Simulation summary

Calculations on a nearest-neighbor Ag_Zn–N_O pair in B4 ZnO (charge +3, spin 1/2, about Cs symmetry, nucleus: Zn with 4 O at 1.91 to 2.00 Å, 4.39 Å from the atom with the most spin, mean of 2 alike) with PBEsol on HSE06 geometries (remark: the isotropic part lacks core polarization) yield an isotropic hyperfine coupling constant of ⁶⁷Zn of 0.45 MHz and a Zn-67 anisotropic HFCC A_dip (A∥ = A_iso + 2A_dip) of 0.07 MHz.